According to WC, As_S (site 1 of 4) in NaLiMn2S4 (space group Pmm2) (25% As doping) (remark: not the ground state) has a density of states within about 0.4 eV of the Fermi level of 0.301 states/eV per atom, a spin polarisation near the Fermi level of 27.82 %, a net spin moment of the cell of 7.006 μB and a largest spin moment on one atom of 3.495 μB.
According to r2SCAN, Al substituting for Si in ScNbSi (space group Fmmm) (8.33% Al) has a density of states within about 0.4 eV of the Fermi level of 0.589 states/eV per atom.
At the PBEsol level, Fe_Cu in β-brass (CuZn) (space group Pm-3m) (12.5% Fe doping) shows a density of states within about 0.4 eV of the Fermi level of 0.263 states/eV per atom, a spin polarisation near the Fermi level of -17.15 %, a net spin moment of the cell of 1.965 μB and a largest spin moment on one atom of 2.110 μB.
According to LDA, Fe4STe3 (space group Fmm2) has a density of states within about 0.4 eV of the Fermi level of 0.969 states/eV per atom, a spin polarisation near the Fermi level of -14.24 % and a largest spin moment on one atom of 1.595 μB.
According to LDA, Nb_i^{0} in NbWTe4 (space group P-6m2) (supercell size: 24 atoms) has a density of states within about 0.4 eV of the Fermi level of 0.550 states/eV per atom.
At the WC level, Co substituting for Fe in Heusler TiFe2Sn (space group Fm-3m) (12.5% Co) shows a density of states within about 0.4 eV of the Fermi level of 0.519 states/eV per atom, a net spin moment of the cell of 0.010 μB and a largest spin moment on one atom of 0.008 μB.
At the PBEsol level, Ge_Si (10-fold site) in Ti3NiSi4 (space group Pm) (25% Ge doping) shows a density of states within about 0.4 eV of the Fermi level of 0.549 states/eV per atom.
At the PBEsol level, Vac_Si^{0} in SiC (space group P6_3/mmc) (supercell size: 36 atoms) (remark: doubtful) shows a density of states within about 0.4 eV of the Fermi level of 0.253 states/eV per atom.
According to MS2, YNi2Si2 (space group I4/mmm) has a density of states within about 0.4 eV of the Fermi level of 0.593 states/eV per atom.
According to r2SCAN, Hf2Zr2CN3 (space group Cmmm) has a density of states within about 0.4 eV of the Fermi level of 0.266 states/eV per atom and an energy of mixing from Hf4CN3 and Zr4CN3 in the Cmmm structure of -5.414 meV/atom.
According to optB88-vdW, a neutral Si vacancy (next to 6 Co, 1 Pd and 6 Si) in Co3PdSi4 (space group R3) (32-atom cell) (remark: doubtful) has a density of states within about 0.4 eV of the Fermi level of 0.356 states/eV per atom.
According to rev-vdW-DF2, NbWMoSi6 (space group Fmm2) (remark: doubtful: the average over energy may be far from the value at the Fermi level itself, and can even change the other way) has a density of states within about 0.4 eV of the Fermi level of 0.254 states/eV per atom.
According to LDA, Vac_Pb^{0} in PbGe3 (space group P-4m2) (supercell size: 32 atoms) has a density of states within about 0.4 eV of the Fermi level of 0.243 states/eV per atom.
According to PW91, HfTi7Si8 (space group Pm) has a density of states within about 0.4 eV of the Fermi level of 0.408 states/eV per atom.
According to r2SCAN, Pt2Pd2GeSi (space group Pmmm) has a density of states within about 0.4 eV of the Fermi level of 0.311 states/eV per atom.
At the PBEsol level, Hf4NbN5 (space group R-3m) shows a density of states within about 0.4 eV of the Fermi level of 0.305 states/eV per atom.
At the PBE level, YPbPSe (space group P4/mmm) shows a density of states within about 0.4 eV of the Fermi level of 0.068 states/eV per atom.
At the PBE level, V2TaTiC4 (space group P2/c) shows a density of states within about 0.4 eV of the Fermi level of 0.427 states/eV per atom.
At the GFN1-xTB (tight binding) level, NbWS2Se2 (space group Pmm2) shows a density of states within about 0.4 eV of the Fermi level of 0.535 states/eV per atom.
At the PBEsol level, Ge_As in In3AsSb2 (space group P-3m1) (1/4 substitution) (remark: doubtful) shows a density of states within about 0.4 eV of the Fermi level of 0.499 states/eV per atom.
According to r2SCAN, Cr_Mo in HfZrMo4 (space group F-43m) (25% Cr doping) has a density of states within about 0.4 eV of the Fermi level of 0.609 states/eV per atom.
At the PBEsol level, MnPd (space group P4/mmm) shows a density of states within about 0.4 eV of the Fermi level of 0.527 states/eV per atom and a largest spin moment on one atom of 3.659 μB. In the lab, MnPd (CuAuI type, P4/mmm) shows an ordered moment of 4.4 μB (for Mn, 298 K, neutron diffraction).
According to PBE, Nb_W in WReO6 (space group P4/mmm) (1/4 substitution) has a density of states within about 0.4 eV of the Fermi level of 0.144 states/eV per atom.
According to PBEsol, Bi substituting for Cr in Ti3CrN4 (space group Pm-3m) (1 in 4) has a density of states within about 0.4 eV of the Fermi level of 0.371 states/eV per atom, a spin polarisation near the Fermi level of -1.26 %, a net spin moment of the cell of 6.36 μB and a largest spin moment on one atom of 2.150 μB.